Compound  Space group  Case  Theory  Remark  Result
amorphous In-Ga-Zn oxide (In:Ga:Zn = 5:1:6)  -  O atom (of a hydroxyl; neighbours Zn at 2.05 Å (which has 4 O), In at 2.10 Å (6 O), In at 2.54 Å (6 O); H at 0.971 Å; 0.97 Å from the defect) at interstitial H (charge +1; as a hydroxyl; nearest metals Zn at 2.2 Å, Zn at 2.5 Å, In at 2.6 Å, In at 2.7 Å and Ga at 2.9 Å)  DFT (r2SCAN)  such values missed their lab check; a learned potential made the glass  quadrupole coupling C_Q of ¹⁷O -6.24 MHz; field-gradient asymmetry η 0.31
gaseous B(SH)2  -  name: bis(sulfanyl)boron  binary-encounter-Bethe (BEB) theory on Hartree-Fock orbitals with an ωB97M-V threshold  not checked against measurements  total electron-impact ionization cross section at 8 eV 0.00658 Å²; total electron-impact ionization cross section at 10 eV 0.287 Å²; total electron-impact ionization cross section at 12 eV 0.835 Å²; total electron-impact ionization cross section at 15 eV 2.15 Å²; total electron-impact ionization cross section at 20 eV 4.58 Å²; total electron-impact ionization cross section at 30 eV 7.56 Å²
monoclinic (P21/c) ZrO2 with La on 6.25% of the cation sites and Ta on 6.25% of the cation sites  -  clamped to the polar phase's (001) plane at +2% biaxial strain, in its own lowest orientation, one quasi-random Zr28La2Ta2O64 cell  DFT (r2SCAN)  not checked against measurements  shortest edge of the pseudocubic cell 5.192 Å; middle edge of the pseudocubic cell 5.210 Å; longest edge of the pseudocubic cell 5.415 Å
hydroxylated monoclinic HfO2(-111), with 2.3 terminal OH and 2.3 bridging OH per nm²  -  Cl atom (bonded to Ta, and to Hf of the surface; Cl-Ta 2.53 Å, Cl-surface Hf 2.89 Å) of intact adsorbed TaCl5, coverage 0.76 per nm²  HSE06 ΔSCF on r2SCAN+rVV10 geometries  its lab check passed, but had no case like this; a bond of the surface opens  core-level Cl 2p3/2 binding energy (from the vacuum level of the adsorbate-free surface, calibrated to one measured line) 203.82 eV
surface reaction between N(CH<sub>3</sub>)<sub>2</sub>* and N<sub>2</sub>H<sub>4</sub>* giving HN(CH<sub>3</sub>)<sub>2</sub>* and NH<sub>2</sub>NH* on tungsten (110)  -  -  rev-vdW-DF2  not checked against measurements  reaction energy (each species adsorbed separately) -0.60 eV
the reaction CO2* → CO* + O* on Si-terminated NbSi2(10-12)  -  -  r2SCAN+rVV10//rev-vdW-DF2  not checked against measurements; the surface itself rearranges  reaction energy (each species adsorbed separately) -1.54 eV
a-Al<sub>2</sub>O<sub>3</sub> slab with 7.2 surface OH per nm²  -  reaction O-H* + MoO2Cl2 → O-MoO2Cl* + HCl at a full inhibitor layer of trichloro(propyl)silane (bound by Si(nPr)Cl3 + H* → SiC3H7Cl2* + HCl; 2.7 per nm²), 1.11 nm² of surface per supercell  r2SCAN+rVV10  not checked against measurements; one patch of a glass that a learned potential made; the separated products may be too high; the slab has a lower form  reaction energy (from the separated reactants to the separated products) 0.22 eV
diamond cubic Si  Fd-3m  Zn on Si's site next to interstitial H, charge 0, spin 1/2, about C1 symmetry  r2SCAN on HSE06 geometries  probably depends on the cell's size  net spin on all the H atoms 0.01 electrons; net spin on all the Si atoms 0.90 electrons; net spin on all the Zn atoms 0.09 electrons
H transfer from adsorbed Cp to the N/Ti-terminated TiN(100) surface to form cyclo[CCHCHCHCH]* and H*  -  -  rev-vdW-DF2  -  C-H distance in the transition state (breaking bond) 1.62 Å; magnitude of the transition state's imaginary frequency (rigid slab) 546 cm-1; net Bader charge on the adsorbate in the transition state -0.61 e; zero-point correction to the forward barrier -0.14 eV
Ge-doped polar orthorhombic ZrO<sub>2</sub> (Pca2₁) with Ge on 3.12% of cation sites  -  fully relaxed Zr<sub>31</sub>GeO<sub>64</sub> supercell, one special quasi-random structure  r2SCAN+rVV10  -  volume per cation site 33.85 Å³; mean polar displacement of the anions from their fluorite sites 0.264 Å
amorphous In-Ga-Zn oxide (In:Ga:Zn = 1:1:4)  -  O atom (neighbours Ga at 1.86 Å (which has 3 O), Zn at 1.95 Å (4 O), Zn at 1.95 Å (4 O); 3.2 Å from the defect) at an O vacancy (charge +1; the missing O was bonded to 1 In, 1 Ga and 2 Zn; nearest metals Ga at 1.8 Å, Zn at 2.0 Å, In at 2.5 Å, Zn at 2.6 Å and Ga at 3.2 Å)  HSE06 on r2SCAN geometries  a learned potential made the glass; this form is never the stable one in HSE06  net s spin on the atom (in its PAW sphere) 0.005 electrons; net p spin on the atom (in its PAW sphere) 0.059 electrons
borophosphosilicate glass with three B and two P to 14 Si (modelled as Si28B6P4O75)  -  reaction Si-O + NH3 → Si-NH2 + H-O of one molecule with one Si-O bond, at one 1.64 Å bond picked as typical, with the attacked Si bonded to 4 O, and the leaving O to 2 Si at an angle of 128° to the bond, with the molecule beside it, before it reacts  r2SCAN+rVV10  the glass is a bond-switching model; other bonds change too  distance from the attacked Si to the leaving O 1.64 Å; distance from the attacked Si to the molecule's N 4.05 Å; distance from the molecule's N to the transferred H 1.02 Å; distance from the leaving O to the transferred H 3.40 Å
cyclo-CH<sub>2</sub>CH<sub>2</sub>CH<sub>2</sub>CH<sub>2</sub>CH<sub>2</sub>CH adsorbed on Ru(0001)  -  -  optB88-vdW//rev-vdW-DF2  the same calculation in rev-vdW-DF2 missed its lab check  formation energy (against CH4(g) and H2(g)) 3.64 eV
ZrN  Fm-3m  free-standing 0.49 nm thick (110) film, 3 atomic layers, 300 K, current along [1-10], by projection on atomic spheres  DFT (r2SCAN)  magnetic here, unlike the bulk, perhaps spuriously  share of the ballistic conductance (layer 1 from the top, Zr/N) 41.2 %; share of the ballistic conductance (layer 2 from the top, Zr/N) 17.6 %
bare cubic TaN(100), distorted  -  N atom (bonded to 2 C and Si, and to Ta of the surface) of intact adsorbed SiMe3(NMe2), coverage 0.65 per nm²  r2SCAN on r2SCAN+rVV10 geometries  the thin slab distorts; the surface is metastable, as it has a lower form; at best metastable, as a reacted form is lower  Bader charge of N (ground state) -1.46 e
amorphous oxide with a metal composition of In:Ga:Zn = 3:1:1  -  O atom (bonded to 2 In and 1 Ga; 3.20 Å from the defect) at interstitial H (charge -1; as H on metal; nearest metals In at 1.8 Å, Ga at 1.9 Å, In at 2.8 Å, In at 3.0 Å and In at 3.2 Å)  HSE06 on r2SCAN geometries  such values missed their lab check; a learned potential made the glass; usually not the lowest form at this charge  quadrupole coupling C_Q of ¹⁷O 4.34 MHz
clean RuAl(110)  -  surface Al atom (bonded to 6 Ru and 3 Al, and to Ti of the adsorbate; 0.1 Å below the adsorbate-free surface's top heavy atom; one of 2 alike) beside reacted TiCl4 (split into Cl3Ti (on Al and Ru) and Cl (on Al and Ru)), adsorbate coverage of 1.00 per nm²  r2SCAN ΔSCF on r2SCAN+rVV10 geometries  its lab check passed, but had no case like this; its calibration, in a metal, may not carry over; other products may be lower  core-level Al 2p3/2 binding energy (from the Fermi level, calibrated to one measured line) 71.86 eV
half-monolayer (2×1) phase of O in triply coordinated sites on Mo(110)  -  surface Mo atom (bonded to H, O and 10 Mo; 1.2 Å below the adsorbate-free surface's top heavy atom) beside reacted HexSH (split into C6H13S (on Mo) and H (on Mo)), adsorbate coverage of 0.89 per nm²  r2SCAN ΔSCF on r2SCAN+rVV10 geometries  its lab check passed, but had no case like this; other products may be lower  core-level Mo 3d5/2 binding energy (from the Fermi level, calibrated to one measured line) 228.07 eV; core-level Mo 3d5/2 binding-energy shift (relative to the substrate's own line) 0.17 eV; initial-state part of the Mo 3d5/2 shift (relative to the substrate's own line) 0.27 eV; final-state (screening) part of the Mo 3d5/2 shift (relative to the substrate's own line) -0.10 eV
model 3 of a 4H-SiC slab with SiO<sub>2</sub>-covered polar surfaces  -  Si atom (bonded to 3 O at 1.67 to 1.78 Å and 2 C at 1.95 to 2.09 Å; bonded to the added C; 1.2 Å into the amorphous SiO2 from the interface at the C face (000-1) of 4H-SiC) at interstitial C (charge -1; spin moment 1 μB; 0.4 Å into the amorphous SiO2 from the interface at the C face (000-1) of 4H-SiC) in a stack  PBEsol ΔSCF on HSE06 geometries  atoms' shifts narrowly missed their lab check; one small model of the interface; a lower structure may be missing; the frozen core made Si's shifts 12% too large in test molecules  final-state (screening) part of the Si 2p shift (relative to the same atom without the defect) -0.32 eV
HZO (HfZrO<sub>4</sub>)  Pc  vacancy–vacancy complex (V<sub>O</sub>–V<sub>O</sub>), ordered phase of the alloy, minimum-energy defect configuration at each q  DD-r2SCAN  not checked against measurements  lowest principal value of the elastic dipole (positive if it expands the crystal) (charge -2, Fermi level at the valence band top) -10.1 eV; middle principal value of the elastic dipole (positive if it expands the crystal) (charge -2, Fermi level at the valence band top) 5.5 eV; highest principal value of the elastic dipole (positive if it expands the crystal) (charge -2, Fermi level at the valence band top) 6.5 eV
an isolated pair of neutral Sr and Ta atoms  -  lowest electronic state found, relative to the separate atoms  scalar-relativistic PBE0  not checked against measurements; lacks spin-orbit coupling, which matters here  interaction energy (1.8 Å apart) 7.520 eV; interaction energy (2 Å apart) 3.052 eV; interaction energy (2.2 Å apart) 1.049 eV; interaction energy (2.4 Å apart) 0.086 eV; interaction energy (2.6 Å apart) -0.351 eV
Ge(100)-(2×1), with one H on each dimer atom  -  band of the Ge-H stretch of GeH bonded to three Ge (4 modes per cell) at the reacting site before the step Ge-H* + Hf(NMe2)4 → Ge-Hf(NMe2)3* + HNMe2, 1.3 nm² cell  r2SCAN+rVV10  -  harmonic wavenumber (intensity-weighted mean) 2059 cm-1; anharmonic wavenumber (Morse estimate) 1977 cm-1; harmonic wavenumber with D in place of H 1466 cm-1
glassy In<sub>2</sub>O<sub>3</sub>  -  O atom (bonded to 3 In at 2.02 to 2.16 Å), quenched sample no. 1, free of defects  LAK on r2SCAN geometries  such values missed their lab check; a learned potential made the glass  quadrupole coupling C_Q of ¹⁷O 4.10 MHz
α-cristobalite SiO<sub>2</sub>(101) with 4.9 F atoms per nm²  -  ligand transfer F* + HCl → Cl* + HF, which hands Cl to a top Si atom (originally bonded to 3 O and 1 F), periodic surface cell, 1.63 nm² in area  rev-vdW-DF2//r2SCAN+rVV10  r2SCAN+rVV10 missed its lab check on barriers  activation barrier (from the adsorbed state) 1.68 eV; transition-state energy (relative to the separated reactants) 1.52 eV; reverse barrier (from the adsorbed products) 1.20 eV; overall barrier (largest rise from any state to a later one, desorption included) 1.68 eV